Calculated properties

With ωB97X-D3(BJ), we obtain for gas-phase abstraction from ZrCl4 by GeH3 to form ZrCl3 and GeH3Cl a Hirshfeld charge q(Zr) in the first product of 0.58 e, a distance between the newly bonded Ge and Cl atoms in the second product of 2.15 Å, a Mayer bond index for the Ge-Cl bond formed in the second product of 1.01 and a Ge Hirshfeld charge (product 2) of 0.33 e.